Computed values

- surface reaction Al(Me-amd)* -> Al* + Me-amd* on RuAl(110) exposing both Al and Ru in the top layer, Me-amd: N,N'-dimethylacetamidinate: rev-vdW-DF2 (remark: this method missed its lab check; DFT didn't follow the whole path) ETS − EIS, with the adsorbed reactant as initial state 0.74 eV
- alpha-alumina (R-3c), Br replacing O (BrO): HSE06 hybrid DFT (remark: a further charge may be stable; a lower state may be missing; the carriers may be the host's own; a charge may not be stable; this method missed its lab check) maximum stable charge state 3 e